DFT (PBEsol) predicts that the point defect Cd_Mg in a sheet of H2MgO2 (1 in every 7 substituted) has an energy of substitution of 3.8 eV. vdW-DF-C09 predicts that W substituting for Ta in ZrTiTaN3 (space group P3m1) (1 in 4) (remark: doubtful: it includes the strain energy of another functional's geometry) has an energy of substitution of 1.9 eV. r2SCAN meta-GGA predicts that Nb substituting for Zr in HfSnZr2O6S2 (space group Fmm2) (1 in 4) (remark: doubtful: it includes the strain energy of another functional's geometry) has an energy of substitution of 3.2 eV. DFT (PBE) predicts that the point defect Li_Zn in Al2O4Zn spinel (1 in every 4 substituted) (remark: doubtful: it includes the strain energy of another functional's geometry) has an energy of substitution of 1.0 eV. SevenNet-l3i5 (machine-learned potential) predicts that the point defect As_Te in pyrite-type MgTe2 (1 in every 16 substituted) has an energy of substitution of 0.8 eV. DFT (PBEsol) predicts that the point defect Ag_Au (next to 5 In and 3 Sb) in Au2In3Sb (space group R3m) (1 in every 8 substituted) has an energy of substitution of 0.5 eV. DFT (PBE) predicts that the point defect C_N in a sheet of BBr2NY2 (1 in every 4 substituted) has an energy of substitution of 1.6 eV. DFT (PBE) gives Zn substituting for Al in LaYAlGaO6 (space group R3) (1 in 4) an energy of substitution of 6.0 eV. DFT (PBEsol) gives the point defect In_Sn (site 1 of 2) in ordered SnSi1.5Ge0.5N4 (space group Pm) (1 in every 4 substituted) an energy of substitution of 1.6 eV. DFT (PBE) gives Ga substituting for Si in WSiGe (space group Cmmm) (1 in 12) (remark: doubtful: it includes the strain energy of another functional's geometry) an energy of substitution of 0.3 eV. DFT (PBEsol) predicts that the point defect In_Pt in PtTe (space group R-3m) (1 in every 14 substituted) (remark: doubtful) has an energy of substitution of 0.8 eV. DFT (PBEsol) gives the point defect Ir_Co (next to 3 Co, 5 Fe and 4 Mn) in Co2Fe2Mn (space group Imm2) (1 in every 14 substituted) (remark: doubtful) an energy of substitution of -0.3 eV. SCAN gives the point defect Au_Hg in CsCl-type HgLi (space group Pm-3m) (1 in every 16 substituted) (remark: doubtful: it includes the strain energy of another functional's geometry) an energy of substitution of -0.4 eV. DFT (PBE) gives the point defect Ge_Al (next to 6 Al and 6 Ta) in Al2C4Ta3Ti3 (space group P3m1) (1 in every 8 substituted) (remark: doubtful) an energy of substitution of 0.4 eV. DFT-LDA predicts that the point defect As_Si in C3Si (space group P3m1) (1 in every 9 substituted) (remark: doubtful: it includes the strain energy of another functional's geometry) has an energy of substitution of 3.7 eV. DFT (PBEsol) gives the point defect Zr_Y in F6ScY (space group Fm-3m) (1 in every 4 substituted) an energy of substitution of 3.2 eV. r2SCAN meta-GGA predicts that Zr substituting for Ti in cubic SrTiO3 (space group Pm-3m) (1 in 7) has an energy of substitution of -0.3 eV. PET-OMat-S (machine-learned potential) gives Sb substituting for Te (site 3 of 4) in WMoSe2Te2 (space group P3m1) (1 in 12) (remark: doubtful: it includes the strain energy of another functional's geometry) an energy of substitution of 0.8 eV. DFT (PBEsol) gives the point defect Nb_Ti (site 2 of 2) in CHfN2Ti2 (space group Imm2) (1 in every 10 substituted) an energy of substitution of 1.1 eV. PBEsol+D3(BJ) gives the point defect Al_Si (site 2 of 3) in ordered Sn0.5GeSi1.5N4 (space group Pm) (1 in every 9 substituted) (remark: doubtful: it includes the strain energy of another functional's geometry) an energy of substitution of 1.0 eV. r2SCAN meta-GGA predicts that the point defect Sb_W in S4VW (space group P-6m2) (1 in every 4 substituted) (remark: doubtful: it includes the strain energy of another functional's geometry) has an energy of substitution of 5.7 eV. DFT (PBE) gives the point defect B_C in CMoTi (space group P3m1) (1 in every 9 substituted) an energy of substitution of 0.8 eV. rev-vdW-DF2 predicts that the point defect Bi_Si (next to 4 Pd, 2 Pt and 2 Si) in PdPtSi2 (space group Pmc2_1) (1 in every 16 substituted) (remark: doubtful: it includes the strain energy of another functional's geometry) has an energy of substitution of 2.3 eV. DFT-LDA predicts that the point defect Pb_Ga (site 3 of 3) in Al4Ga3P7 (space group R3m) (1 in every 9 substituted) (remark: doubtful: it includes the strain energy of another functional's geometry) has an energy of substitution of 2.2 eV. DFT (PBE) predicts that Cd substituting for In (site 3 of 3) in In3AlO6 (space group R3) (1 in 12) has an energy of substitution of 2.8 eV. PET-OMAD-S (machine-learned potential) predicts that a vanadium substitutional on molybdenum (site 1 of 2) in MoN (space group P6_3/mmc) (1 in every 16 substituted) has an energy of substitution of -1.9 eV. r2SCAN+rVV10 predicts that the point defect Sb_Te in CTe2Ti2 (space group I4/mmm) (1 in every 10 substituted) has an energy of substitution of 1.0 eV. r2SCAN meta-GGA predicts that Se substituting for Sb in GaAlSbAs (space group R3m) (1 in 7) has an energy of substitution of 0.0 eV. r2SCAN meta-GGA predicts that the point defect Pt_Au in AuIn2 (space group Fm-3m) (1 in every 8 substituted) (remark: doubtful) has an energy of substitution of -0.9 eV. PET-OMAD-S (machine-learned potential) gives the point defect I_Se (next to 3 W) in Se4TaW (space group P-6m2) (1 in every 16 substituted) (remark: doubtful: it includes the strain energy of another functional's geometry) an energy of substitution of 1.3 eV. PET-OMat-S+D3(BJ) (machine-learned potential) predicts that S substituting for Se in La2O2Se (space group P-3m1) (1 in 6) has an energy of substitution of -0.5 eV. rVV10 predicts that the point defect Ta_W (site 2 of 2) in ordered W0.75Mo0.25O3 (space group Pmm2) (1 in every 6 substituted) (remark: doubtful: it includes the strain energy of another functional's geometry) has an energy of substitution of -0.8 eV.